Calculated properties

formula & system & method & remark & result \\
\hline
Nb–N bond cleavage in NbO(OH)2-NHNbO(OH)2 (a cluster model of an oxidized niobium nitride surface) by OH⁻ in aqueous solution & 3 additional explicit water molecules, 1 M etchant, hydrolysis & ωB97M-V/SMD//B3LYP-D4 & this method missed its lab check; includes the metal's uptake of water; the metal may hold too few waters; forms with a further bridge, which can be much lower, were left out & ΔG(separated reactants → reactant complex) at 25 °C -122.8 kJ/mol; G(TS) − ΣG(isolated reactants) for Nb–N bond cleavage at 25 °C -68.4 kJ/mol; ΔG of the product complex vs. separated reactants (25 °C) -149.0 kJ/mol \\
Al substituting for Ni at the Σ5 (210)[001] symmetric tilt grain boundary in fluorite NiSi$_2$ & solute on the Ni site 2.0 Å away from the interface plane, boundary area of 1.30 nm² per solute atom & DFT (r2SCAN) & not checked against measurements & E$_{seg}$ relative to a substitutional site in bulk NiSi$_2$ (negative if bound) -0.30 eV \\